Computed values

Ba10NiTi8NbO30 (No. 139) was studied in HSE06, where its sizes of the largest moments within atomic spheres (Ni) equals 1.24 μB.

Within r2SCAN shifted to the HSE06 gap+SOC, TlBi(SeO4)2 (No. 148) is found to have an onset of direct absorption at 1 per μm of 4.10 eV, a theoretical onset above band gap of 0.01 eV, an onset of direct absorption at 10 per μm of 4.38 eV, a direct absorption at 589 nm of 0.00 per μm and an efficiency of an ideal solar cell 0.5 μm thick by direct absorption of 0.0 %.